First-principles data

a-InGaZnO₄ model prepared by cooling at 3 K/ps, O atom (bonded to 3 In and 1 Zn; 3.77 Å from the defect) at an O vacancy holding one H (charge +1; as H on metal; the missing O was bonded to 2 Ga and 1 Zn; nearest metals Ga at 1.8 Å, Ga at 2.0 Å, Zn at 2.7 Å, Zn at 2.9 Å and Zn at 3.2 Å) by LAK on r2SCAN geometries (remark: such values missed their lab check; a learned potential made the glass; the sign means little, as η is near 1) → electric quadrupole coupling constant C_Q of the O-17 nucleus 2.10 MHz
amorphous In-Ga-Zn oxide (In:Ga:Zn = 4:1:1), O atom (bonded to 3 In and 1 Zn; 2.69 Å from the defect) at an O vacancy holding two H (charge 0; as two H on metals; the missing O was bonded to 3 In and 1 Zn; nearest metals In at 2.1 Å, In at 2.1 Å, In at 2.1 Å, In at 3.3 Å and In at 3.8 Å) by LAK on r2SCAN geometries (remark: such values missed their lab check; a learned potential made the glass; includes a lasting rearrangement of the glass) → electric quadrupole coupling constant C_Q of the O-17 nucleus 2.01 MHz